{"formula": "molecular O₂ trapped interstitially in an amorphous In/Ga/Zn oxide, In:Ga:Zn = 1:1:4", "case": "charge 0, as a triplet O2 molecule, with O bonded to no metal, and O bonded to Zn at 2.30 Å", "xc": "r2SCAN", "remark": "a learned potential made the glass", "O–O bond distance [Å]": 1.221, "highest defect-mode frequency in the harmonic, fixed-host approximation [1/cm]": 1461, "mean Bader charge on those oxygen atoms [e]": -0.10}
{"formula": "the gas-phase ion-pair formation e⁻ + GaCl3(AsH3) → GaCl2(AsH3)⁺ + Cl⁻ + e⁻", "xc": "CCSD(T)//ωB97X-D3(BJ)", "remark": "not checked against measurements", "thermochemical onset at 0 K [eV]": 7.54}
{"formula": "a-InGaZnO₄ obtained at a quenching rate of 3 K ps⁻¹", "case": "O atom (neighbours Ga at 1.82 Å (which has 3 O), Ga at 1.89 Å (4 O), Zn at 2.18 Å (4 O); 2.22 Å from the defect) at an O vacancy holding one H (charge 0; as H on metal; the missing O was bonded to 1 In, 1 Ga and 1 Zn; nearest metals Zn at 1.7 Å, In at 2.0 Å, Ga at 2.4 Å, Ga at 3.4 Å and Ga at 3.6 Å)", "xc": "r2SCAN", "remark": "not checked against measurements; a learned potential made the glass; this form is never the stable one in HSE06", "¹⁷O isotropic hyperfine coupling constant [MHz]": -33.9, "principal ¹⁷O HFCC (smallest in magnitude) [MHz]": -18.0, "¹⁷O hyperfine tensor eigenvalue of second-largest magnitude [MHz]": -18.5, "¹⁷O hyperfine principal value (largest in magnitude) [MHz]": -65.3}
{"formula": "cubic rocksalt (B1) AlN with 16.7% boron substitution on the cation sublattice", "case": "0 GPa, Al₄₀B₈N₄₈ quasirandom supercell, single configuration", "xc": "PBEsol", "remark": "the same calculation in r2SCAN+rVV10 missed its lab check", "energy relative to the wurtzite-type (B4) structure [meV per formula unit]": 326.7}
{"formula": "formation of IrCl(CO)₂ and BCl₂OC(CH₃)(CHC(CH₃)(O)) from Ir(acac)(CO)₂ and BCl₃ via gas-phase ligand exchange", "case": "acac: acetylacetonate", "xc": "r2SCAN-D4//ωB97X-D3(BJ)", "remark": "not checked against measurements", "298 K enthalpy of the transition structure for elementary step 1 of 2 on the singlet PES relative to infinitely separated reactants [kJ/mol]": 6.3}
{"formula": "clean W(110)", "case": "C atom (in C5MoO5; bonded to O and Mo; one of 3 alike) of reacted Mo(CO)6 (split into C5MoO5 (on W) and CO (on W)), adsorbate coverage of 0.88 per nm²", "xc": "RPBE ΔSCF on r2SCAN+rVV10 geometries", "remark": "its lab check passed, but had no case like this; other products may be lower", "binding energy Eb of the carbon 1s level with respect to the Fermi energy after calibration to one experimental line [eV]": 285.71}
{"formula": "gaseous Ir(CO)(CNMe)⁺", "case": "singlet, cation of: carbonyl(methyl isocyanide)iridium", "xc": "PBE0-D3(BJ)//ωB97X-D3(BJ)", "remark": "a ground state's spin is unsure; the ion may have a lower form", "triplet energy relative to the singlet (without ZPE) [eV]": 0.22}
{"formula": "beta-Si3N4", "sg": "P63/m", "case": "P on Si's site next to a vacancy of N, in its lowest form at each charge", "xc": "r2SCAN", "remark": "not checked against measurements", "minimum principal component of the elastic dipole tensor for q = 0 (positive = expansive) [eV]": -17.1, "middle principal value of the elastic dipole tensor Pij at q = 0 (positive = expands the crystal) [eV]": -7.7, "largest principal value of the elastic dipole tensor in charge state 0 (positive for lattice expansion) [eV]": 9.0}
{"formula": "interstitial H in a stack of monoclinic HfO₂(001) sandwiched between Ti₃AlC(001) electrodes", "case": "1.8 Å from the outermost atomic plane of the electrode at interface 1, 7.5×10¹³ cm⁻²", "xc": "LAK", "remark": "one site in one model", "Bader electron transfer from the defect to the electrode": -0.52, "Bader effective charge of the H atom (negative = electrons gained) [e]": -0.69}
{"formula": "CaNiIn4", "sg": "Cmcm", "case": "r2SCAN structure, axes a < c < b", "xc": "r2SCAN + Boltzmann transport with a constant mean free path", "remark": "this method missed its lab check", "Hall carrier density at 295 K from the absolute value of the average Hall coefficient [×10²² cm⁻³]": 3.28, "Hall mobility at 295 K divided by the mean free path in nm [cm²/(V s)]": 1.18}
{"formula": "amorphous mixed oxide of indium, gallium and zinc in the atomic proportions 5:1:6", "case": "O atom (bonded to 2 In and 1 Zn; 2.89 Å from the defect) at an O vacancy holding one H (charge +1; as H on metal; the missing O was bonded to 3 In; nearest metals In at 2.1 Å, In at 2.3 Å, In at 2.6 Å, In at 2.9 Å and In at 3.3 Å)", "xc": "r2SCAN", "remark": "such values missed their lab check; a learned potential made the glass", "¹⁷O QCC (C_Q) [MHz]": 4.78, "η (EFG)": 0.60}
{"formula": "tetragonal Ta₄N₃", "sg": "I4/mmm", "case": "vacancy-assisted Ru migration, ordered-alloy cell, substitutional defect at Ta as a complex with a Ta monovacancy", "xc": "optB86b-vdW on r2SCAN geometries", "remark": "not checked against measurements; activation energies built on it missed their lab check", "migration barrier within the (001) plane [eV]": 3.57, "upper limit on the migration energy for diffusion in all three dimensions [eV]": 4.01, "peak energy of the highest impurity–vacancy exchange step, measured from the most strongly bound impurity–vacancy pair [eV]": 1.48}